According to rVV10, zirconium triselenide (P21/m, monoclinic) has a density of states within about 0.4 eV of the Fermi level of 0.118 states/eV per atom.
According to r²SCAN, C2CaFeMn (Fdd2, orthorhombic) (remark: doubtful) has a density of states within about 0.4 eV of the Fermi level of 0.426 states/eV per atom, a spin polarisation near the Fermi level of -21.36 % and a largest spin moment on one atom of 1.706 μB.
At the GGA-PBEsol level, a neutral W_Zr center in Mo3WZr2 (R-3m, rhombohedral) (simulation box of 24 atoms) shows a density of states within about 0.4 eV of the Fermi level of 0.632 states/eV per atom.
According to OFR2, a neutral V_W center in Se4TaW (Pmma, orthorhombic) (simulation box of 24 atoms) (remark: doubtful: the cells may differ in a second way, such as a distortion that only some of them made, so their differences needn't come from the stated change) has a density of states within about 0.4 eV of the Fermi level of 0.403 states/eV per atom.
At the r²SCAN+SOC level, Mg2Rh (I4/mcm, tetragonal) shows a density of states within about 0.4 eV of the Fermi level of 0.397 states/eV per atom.
At the GGA-PBEsol level, an Al_Nb center in delta′-niobium nitride (P63/mmc, hexagonal) (1 out of 18) shows a density of states within about 0.4 eV of the Fermi level of 0.254 states/eV per atom.
According to HSE, a neutral V_O center in Ag2O4P (I4/mmm, tetragonal) (simulation box of 28 atoms) has a density of states within about 0.4 eV of the Fermi level of 0.228 states/eV per atom.
At the HISS level, Ge substituting for Fe in Co2FeSi (Fm-3m) (1 in 8) shows a density of states within about 0.4 eV of the Fermi level of 0.105 states/eV per atom, a spin polarisation near the Fermi level of 99.71 %, a net spin moment of the cell of 44 μB and a largest spin moment on one atom of 3.375 μB.
At the GGA-PBEsol level, a neutral Ru_Hf center (site 2 of 3) in Hf5Ru6Zr (Cmmm, orthorhombic) (simulation box of 36 atoms) shows a density of states within about 0.4 eV of the Fermi level of 0.439 states/eV per atom.
According to SCAN+rVV10, a Sb_Si center in Ca3Co4Si4 (I-42m, tetragonal) (1 out of 12) has a density of states within about 0.4 eV of the Fermi level of 0.516 states/eV per atom.
According to r²SCAN, a Ga_Si center (site 5 of 5) in C2Ge5Si5 (P1, triclinic) (1 out of 10) has a density of states within about 0.4 eV of the Fermi level of 0.116 states/eV per atom.
According to GGA-PBEsol, Sn substituting for Pd (next to 6 Al and 7 Pd) in Pd5Al3 (Pbam) (1 in 20) has a density of states within about 0.4 eV of the Fermi level of 0.342 states/eV per atom.
At the HISS level, a neutral Al_Zr center in AlNZr2 (R-3m, rhombohedral) (simulation box of 52 atoms) shows a density of states within about 0.4 eV of the Fermi level of 0.306 states/eV per atom.
According to TASK, a neutral F_i center in F6RhSr (R-3m, rhombohedral) (simulation box of 24 atoms) has a density of states within about 0.4 eV of the Fermi level of 0.278 states/eV per atom, a spin polarisation near the Fermi level of -80.33 %, a net spin moment of the cell of 2 μB and a largest spin moment on one atom of 0.749 μB.
At the HSE03 level, Si8Ta2Ti3Zr3 (Pm, monoclinic) shows a density of states within about 0.4 eV of the Fermi level of 0.411 states/eV per atom.
According to r²SCAN+rVV10, a Fe_Pt center (14-fold site) in Ge4Ni4Pt3 (P3m1, trigonal) (1 out of 9) has a density of states within about 0.4 eV of the Fermi level of 0.448 states/eV per atom, a spin polarisation near the Fermi level of 0.05 % and a largest spin moment on one atom of 2.529 μB.